At the MS2 level, Al₃P₂As (P3m1, No. 156) shows a harmonic mean of the directional hole effective masses of 0.355 m_0. According to DFT (LDA), Y₂Sc₄InN₇ (yttrium scandium indium nitride) (Cm, No. 8) (-0.75% uniaxial strain along [100]) has a harmonic mean of the directional hole effective masses of 0.505 m_0, an elastic strain energy of 0.706 meV atom⁻¹ and a longitudinal stress in uniaxial tension (+) or compression (−) of -2.394 GPa. At the DFT-PBE level, ScInO₃ (scandium indium oxide) (R-3c, No. 167) shows a harmonic mean of the directional hole effective masses of 0.780 m_0, a Voigt–Reuss–Hill shear modulus of 57.20 GPa, an E_Hill of 151.2 GPa, a C11 of 259.8 GPa and a C12 of 161.3 GPa. According to DFT (r2SCAN), YScBN3 (Imm2) (remark: doubtful) has a harmonic mean of the directional hole effective masses of 0.689 m_0.